Computed values

crystal; space group; functional; total magnetic moment per atom [μ_B/atom]
Ir1 Mn1 Pb2 Y2; P-4m2; RPBE; 0.67
Fe1 Mn1 Pt6; P4/mmm; SCAN; 1.16